Computed values

At the r2SCAN meta-GGA level, CdSr2O3 (001) in Immm (10.4 Å film) shows a surface energy of 1.19 J/m².

At the HSE06 hybrid DFT level, Va_Sb[0] (site 3 of 3) in Ga2B4As3Sb3 in P3m1 (36-atom cell) (remark: doubtful) shows a net spin moment of the cell of 0.999 μB.

According to HSE06 hybrid DFT, Va_Cu[0] (next to 4 Cu and 6 Sn) in Sn4Cu5Au in P1 (30-atom cell, from the pure elements) (remark: doubtful: it includes the strain energy of another functional's geometry) has a defect formation energy of 0.35 eV.

According to DFT (PBEsol), AgKF3 (100) in Pnma (12.3 Å film) has a work function of 6.12 eV.

At the TM level, Ni6CuAgAl4 in I4/mmm shows a volume of 11.8 Å³ per atom.

At the HISS level, AlMg2NaS4 in I-42m shows a calculated widest gap near the Fermi level of 5.044 eV and a calculated gap between filled and empty levels of 5.044 eV.

At the DFT (PBEsol) level, Va_N[0] (next to 2 Al, 1 Ga and 1 In) in Al5Ga2InN8 in P-4m2 (32-atom cell) shows a net spin moment of the cell of 0.939 μB and a largest spin moment on one atom of 0.051 μB.

At the WC level, InAg2Au3 (100) in Pmmn (4.8 Å film) (remark: doubtful) shows a density of states within about 0.2 eV of the Fermi level of 0.397 states/eV per atom.

At the DFT (PBEsol) level, WMoAgLaO8 in I-4 shows a volume of 13.6 Å³ per atom.

At the HISS+SOC level, the (100) surface of AgBiSF2 in Cmcm (3.8 Å film) shows a calculated smallest direct gap of 4.242 eV.

At the r2SCAN meta-GGA level, GaCuNiLa in R3m shows an energy of formation of -0.43 eV per atom.

According to r2SCAN+SOC, Ga_In in InIr8La3 in R3m (1 in 4) (remark: doubtful: it includes the strain energy of another functional's geometry) has a substitution energy of 0.27 eV.

At the r2SCAN meta-GGA level, Ta_Ir[0] (next to 12 Ir) in Ir7Ta in Fm-3m (32-atom cell) shows a mean outward shift of the defect site's first shell of neighbours of 0.011 Å and a largest shift of a host atom of 0.011 Å.

According to vdW-DF-C09, CuMgBa (101) in P4/nmm (7.8 Å film) (remark: doubtful: it includes the strain energy of another functional's geometry) has a surface energy of 0.89 J/m².

According to DFT (PBEsol), Al4CuRu (101) in P4/mmm (10.0 Å film) (remark: doubtful: the k-mesh, or the interpolation on it, may be too coarse) has a density of states within about 0.2 eV of the Fermi level of 0.493 states/eV per atom.

At the MACE-MPA-0 (machine-learned potential) level, ZnRu6Hf in P-6m2 shows a volume of 14.9 Å³ per atom.